Simulation summary

Crystal & Symmetry & System & Method & Remark & Result & lab value \\
\hline
delafossite AgInO2 & R-3m & - & DFT-HSE06 & - & theoretical VBM–CBM gap 1.64 eV & band gap = 1.92 eV (α, delafossite) \\
CsNaSe & P4/nmm & - & DFT-r2SCAN & - & net magnetic moment μ 0.00 μ_B/atom & - \\
AlNi₂Tb₂ & Immm, orthorhombic & - & DFT-r2SCAN & - & bulk modulus K 96 GPa & - \\
ZnMgGe & P4/nmm, tetragonal & - & DFT-PBEsol & - & theoretical density 5.05 g/cc; decomposition energy (negative if stable) 26 meV atom⁻¹; density of states at the Fermi level 0.27 per eV per atom & - \\
C36 Ni₂Mg & - & (101̄0) slab & DFT-r2SCAN & - & r2SCAN E_ads(CO₂, molecular) -1.68 eV & - \\
PbZr₃O & Cmcm, orthorhombic & carbon interstitial & DFT-r2SCAN & with one O atom pushed out of its site & relaxation volume of one C interstitial 10.1 Å^3 & - \\
HfTiC2 & R-3m & - & DFT-r2SCAN & - & equilibrium crystal shape (ECS) elongation 1; Wulff shape flatness 1; fraction of the Wulff shape covered by the predominant {hkl} family 100 %; area-weighted mean surface energy from the Wulff construction 1.772 J/m²; E_f of a 5 nm nanoparticle -0.800 eV/atom; Wadell sphericity of the Wulff polyhedron 0.81 & - \\
Aurivillius-phase SBT & Cmc2₁, orthorhombic & - & G0W0 with spin-orbit coupling & - & theoretical VBM–CBM gap 4.17 eV & band gap = 3.94 eV (photoconductivity) \\
Ru₁₁RhO₄₈ & C2, monoclinic & - & r²SCAN+rVV10 & - & theoretical VBM–CBM gap 0.29 eV & - \\
Nb₂Sb₄O₁₁ & P1̄, triclinic & - & DFT-HSE06 & - & theoretical minimum direct band gap 3.52 eV & - \\
VMg₂O₃ & P3̄m1, trigonal & (101̄2) slab, on: cation & r²SCAN+U & - & adsorption energy of atomic hydrogen on a metal or metalloid cation 0.04 eV; adsorption energy for OH bound to a cationic metal or metalloid centre -1.13 eV; adsorption energy of H less that of OH on a metal or metalloid ion 1.17 eV & - \\
ZrBi₂O₅ & Pnma, orthorhombic & nickel interstitial & the study of a defect (r²SCAN, against HSE06's band edges) & - & defect formation energy (DFE) with E_F at the center of the band gap, under defect-favoring growth conditions 1.96 eV; nickel interstitial defect formation energy relative to the pure element, with the Fermi level at midgap 1.76 eV & - \\